Compound; System; Method; Remark; 300 °C reverse rate constant per site at unit coverages, log10(k/s⁻¹)
decomposition of surface-bound NH3 to surface-bound NH2 and H on Mo(110) with 10.7 coadsorbed O atoms per nm²; cell cross-section 1.12 nm^2; harmonic transition-state theory on optB88-vdW//rev-vdW-DF2; "the same calculation in rev-vdW-DF2 missed its lab check on clean surfaces' barriers; the layer rearranges into a lower form than its reference; the layer has a lower arrangement that the search missed; the barrier may be too high, as the path starts above the reactants' lowest state"; 0.2